{"formula": "MoCp(CO)2(NO) adsorbed on Mo(110) precovered with 1.7 (Cp) per nm²", "case": "1.75 nm² cell", "xc": "rev-vdW-DF2", "remark": "an adsorbed state may be short-lived; it may split as it lands", "shortest adsorbate-surface Mo-Mo bond length [Å]": 2.80, "smallest bond length between C of the adsorbate and Mo of the surface [Å]": 2.19, "smallest bond length between O of the adsorbate and Mo of the surface [Å]": 2.09, "smallest bond length between N of the adsorbate and Mo of the surface [Å]": 2.08, "longest Mo-C bond length in the adsorbate [Å]": 2.36, "intramolecular C–C bond length of the adsorbed species [Å]": 1.43}
{"formula": "MoO2(NH)Br on Mo/N-terminated β-Mo2N(001)", "xc": "rev-vdW-DF2", "remark": "the program warned about an electronic state", "shortest adsorbate-surface Mo-Mo bond length [Å]": 2.72, "smallest bond length between Br of the adsorbate and Mo of the surface [Å]": 2.61, "smallest bond length between N of the adsorbate and Mo of the surface [Å]": 1.96, "smallest bond length between O of the adsorbate and Mo of the surface [Å]": 1.92, "Mo–Br bond length in the adsorbate [Å]": 2.77, "Mo–N bond length in the adsorbate [Å]": 1.98}
{"formula": "Mo(CH3NCH2)(N(CH3)2)3 adsorbed on Si-terminated Mo3Si(110)", "xc": "rev-vdW-DF2", "shortest adsorbate-surface Mo-Mo bond length [Å]": 2.49, "smallest bond length between Mo of the adsorbate and Si of the surface [Å]": 2.72, "smallest bond length between C of the adsorbate and Mo of the surface [Å]": 2.34, "smallest bond length between N of the adsorbate and Si of the surface [Å]": 1.76, "Mo–C bond length in the adsorbate [Å]": 2.51, "longest C-N bond length in the adsorbate [Å]": 1.48}